Computed values

Formula	Symmetry	Case	Theory	Result
FeYSbO6	No. 5	-	r2SCAN	density 5.44 g/cm³; energy above competing phases 47 meV/atom; cohesive energy 5.33 eV/atom
HgCu2GeSeS3	No. 8	-	r2SCAN+rVV10	bulk modulus 77 GPa
NiAs-type SnCu	-	-	r2SCAN	bulk modulus 90 GPa
Ga2Ta3	No. 127	(111) surface plane	r2SCAN	work function 4.39 eV